DFT results

TiN(001)/m-HfO₂(010)/TiN(001) stack, Ti atom (bonded to 5 N at 2.05 to 2.15 Å and 1 O at 2.16 Å; bonded to the added O; in the electrode's outer plane) at interstitial O (2.1 Å into the monoclinic HfO2(010) from the electrode's outer plane) in a stack; LAK ΔSCF on r2SCAN geometries (remark: atoms' shifts narrowly missed their lab check; one small model of the interface; the stack has a lower, rebuilt form; includes a wider rearrangement of the stack; atoms move off their sites); ΔE_B(Ti 2p) relative to the same atom in the defect-free system: -0.03 eV